Simulation summary

## amorphous SiO₂ with 4.1 OH/nm², reaction O-H* + O-SiH2Me* → (O)2SiHMe* + H2 (later ligand exchange; following O-H* + SiH3Me → O-SiH2Me* + H2; the grafted Si is bonded to one O of the surface), 1.45 nm² cell
ωB97M-V//r2SCAN+rVV10 results
remark: r2SCAN+rVV10 missed its lab check on barriers; one patch of a glass that a learned potential made
barrier height: 1.58 eV
reverse reaction barrier relative to the adsorbed product state: 2.36 eV